Within DFT-PBEsol, FePI in #31 is found to have a compression modulus of 103 GPa.
Within DFT-PBE, Zr3Ge3N8 in #146 is found to have a V/N of 13 Å3/atom.
zincblende aluminum nitride ((110) in-plane biaxial strain of -1.6%) was studied in MEAM (force field), where its total energy per atom referenced to zero strain equals 5.131 meV/atom and its half-trace of the in-plane stress tensor (compression negative) equals -4.310 GPa.
Within DFT-PBEsol, ordered Sn0.2Si0.8C in #156 (under biaxial strain of +1.6% in the (0001) plane, other dimensions fixed) is found to have a calculated bandgap of 0.7 eV.